First-principles data

When a substitutional F impurity at the O site in Na6MgScAl3SnO12 (C2, No. 5) is calculated with r2SCAN, against HSE06's band edges, the donor ionization energy is 0.89 eV and the ionization energy of the deepest defect level, measured from the nearer band edge is 0.89 eV.

We ran r²SCAN on ThZrO4 (Fd-3m, No. 227) and found that its atomic volume is 12.8 Å³/atom.

When GeSi2O6 (C2/c) is calculated with r²SCAN, the atomic volume is 14.0 Å³/atom.

When NaHgZn2InTe5 (P212121, No. 19) is calculated with HSE06, the calculated minimum direct band gap is 1.41 eV.

We ran r²SCAN on HfNb11N20 (Pm) and found that its atomic volume is 13.0 Å³/atom.

When InAl3Te6 (P32, No. 145) is calculated with r2SCAN+rVV10, the atomic volume is 32.8 Å³/atom.

When the (11-21) surface of CuAg5 (P-62m) (sites: 1) is calculated with RPA, on RPBE's structures (remark: relaxed again to a volume 8% larger than its try's), the H adsorption energy (RPA) is -0.02 eV, the adsorption energy of CO in the random phase approximation is -0.67 eV and the E_ads(H) − E_ads(CO) (RPA) is 0.65 eV.

We ran r²SCAN on the (32-1) surface of Be2InSi2N5 (C2) and found that its specific surface energy is 2.26 J m⁻².

We ran PET-MAD, on structures that it relaxed and DFT didn't on a (001)-oriented surface of TiW2Au (P4/nmm, No. 129) (remark: on (001), next to Au) and found that its co-adsorption energy of neighbouring H2 fragments from a machine-learning interatomic potential at its own optimised geometries is -0.13 eV.

When the (110) surface of Heusler Cu2TiIn (Fm-3m) is calculated with r²SCAN, the specific surface energy is 1.54 J m⁻².

We ran r²SCAN on a (01-12)-oriented surface of aktashite (Cu6Hg3As4S12) (remark: may be polar) and found that its specific surface energy is 0.32 J m⁻².

In the lab, MoB2 (hexagonal, P6/mmm) shows a density of 8 g/cm³ and a cohesive energy of 6.55 eV per atom (atomization energy from thermochemical data at 298 K). When MoB2 (molybdenum diboride) (R-3m, No. 166) is calculated with r²SCAN, the theoretical density is 6.82 g/cm3, the energy relative to competing phases is 108 meV per atom, the cohesive energy per atom is 6.35 eV/atom and the electronic density of states at the Fermi level N(EF) is 0.13 per eV per atom.

We ran r²SCAN on ScMg5 (Cmmm, No. 65) and found that its atomic volume is 22.7 Å³/atom.

We ran HSE06 on B13C3N12 (P-3m1, No. 164) and found that its calculated energy gap is 1.63 eV.

When Ti(IO3)4 (titanium(IV) iodate) (P-1, No. 2) is calculated with r2SCAN+rVV10, averaged at 300 K, the avg. mh* is 3.16 m_0.

When MgBeInAsTe2 (P63mc, No. 186) is calculated with r2SCAN+rVV10, the theoretical density is 4.80 g/cm3, the energy relative to competing phases is 54 meV per atom and the cohesive energy per atom is 3.30 eV/atom.